Within optPBE-vdW, intermetallic MgZn5 in R32 is found to have a volume of 16.4 A^3/atom.
Within HSEsol, PbSb2O6 (lead metaantimonate) in C2/m is found to have a polycrystalline transverse sound velocity of 2.647 km/s and an elastic Debye temperature θ_D of 357.6 K.
Within hybrid DFT (HSE06), intermetallic BaAuZnIn in R3m (remark: doubtful: it includes the strain energy of another functional's geometry) is found to have a heat of formation of -0.45 eV per atom.
Within N12, InAl2AsPSb in C2 (remark: doubtful) is found to have a mean electronic dielectric constant ε_∞ of 11.08 and a mean long-wavelength refractive index of 3.328.
Within r2SCAN+D3(BJ)-ATM, Ba3MoO6 in C2/m is found to have a CBM effective mass of 0.88 m0.
Within r2SCAN+SOC, intermetallic V5Pd in Cmmm (at 4.5 GPa) is found to have an average DOS within approximately ±0.2 eV of the Fermi level of 0.832 states/eV per atom.
titanium cobalt silicide (TiCoSi) in P-62m was studied in r2SCAN+rVV10, where its average DOS within approximately ±0.2 eV of the Fermi level equals 0.642 states/eV per atom.
Within DFT (PBEsol), intermetallic Sr2MgBi2 in Cmc2_1 (remark: without LO-TO splitting) is found to have a maximum zone-center phonon frequency (no LO-TO splitting) of 233 cm-1.
ZnCoSr2O2Se2 in P3m1 was studied in BLYP (remark: not the ground state; doubtful: the gap is so narrow that the bands may be inverted), where its CBM effective mass equals 2.23 m0.
P (elemental phosphorus) in Amm2 (+2% biaxial strain in the (001) plane) was studied in r2SCAN+D3(BJ), where its cell parameter a equals 3.306 Å, its lattice parameter b equals 10.14 Å, its c lattice constant equals 7.761 Å, its mass density equals 2.373 g/cm^3, its mean nearest-neighbour distance equals 2.185 Å and its shortest P–X distance (X in the first shell) equals 2.149 Å. Measurements on unstrained P (P4 molecular solid) find a density of 1.82 g/cm³ (298 K).
LiNaSeO4 in I-4 was studied in DFT (r2SCAN), where its CBM effective mass equals 0.66 m0.
Within hybrid DFT (HSE06), ordered Hg0.4Zn0.6S0.4Te0.6 in R3m (+1% biaxial strain in the (10-10) plane) is found to have a total energy per atom referenced to zero strain of 1.594 meV atom⁻¹ and a mean in-plane stress σ_∥ (positive = tensile) of 0.891 GPa.
Within PBEsol on HSE06 bands with spin–orbit coupling, 2H-WS2 in P63/mmc (-0.75% biaxial strain in the (0001) plane) is found to have a directionally averaged electron mobility at 300 K of 249.7 cm² V⁻¹ s⁻¹, a mean mobility of electrons parallel to the strained plane at T = 300 K of 247.1 cm² V⁻¹ s⁻¹, a μ_n (300 K, normal to strain plane) of 254.9 cm² V⁻¹ s⁻¹, an isotropically averaged hole mobility (T = 300 K) of 742.7 cm² V⁻¹ s⁻¹, a mean in-plane hole mobility at 300 K (plane of strain) of 836.4 cm² V⁻¹ s⁻¹ and a hole mobility μ_h normal to the plane of strain at 300 K of 555.4 cm² V⁻¹ s⁻¹.
intermetallic ScPt6Zn in P4/mmm was studied in PET-OMat-S (machine-learned potential), where its heat of formation equals -0.70 eV per atom.
intermetallic PdNi5 in P-6m2 was studied in revTPSS, where its average DOS within approximately ±0.2 eV of the Fermi level equals 1.960 states/eV per atom, its spin polarisation of the electronic states near the Fermi level equals -81.72 % and its maximum atom-resolved spin moment equals 0.737 Bohr magnetons.
Within rVV10, AgCuS4O10 in P-1 is found to have a heat of formation of -0.99 eV per atom.
WPt5 in P4/mmm was studied in DFT (PBEsol), where its volume equals 15.1 A^3/atom.
Within r2SCAN+D3(BJ), Ca4GeAs in P4/mmm is found to have a volume of 28.8 A^3/atom.
Within DFT (r2SCAN), K2CdFCl3 in Immm is found to have a mass density of 2.885 g/cm^3, a mean nearest-neighbour distance of 2.635 Å, a cell parameter a of 4.381 Å, a lattice parameter b of 5.153 Å, a c lattice constant of 16.11 Å and a K–neighbour distance averaged over the 9 closest atoms of 3.332 Å.
ordered Hf0.5Zr1.5ZnN in Cm was studied in PET-OMat-S (machine-learned potential), where its bulk modulus B_0 equals 122 GPa.
Within PET-MAD-S 1.6 (machine-learned potential), RuAsS in P2_1/c (on the lattice of RuAsSe) is found to have a lowest zone-center optical phonon frequency (negative if imaginary) of 131.3 cm-1.
Within DFT (LDA), Al2La2O2Se3S in Pmc2_1 (remark: doubtful: it includes the strain energy of another functional's geometry) is found to have a heat of formation of -2.29 eV per atom.
Within PET-MAD-S 1.6 (machine-learned potential), ordered Sn0.1Si0.9 in R3m (remark: without LO-TO splitting) is found to have a maximum zone-center phonon frequency (no LO-TO splitting) of 504 cm-1.
RbPCl3F in P1 (on the lattice of RbAsCl3F) was studied in hybrid DFT (HSE06), where its calculated band gap equals 4.99 eV.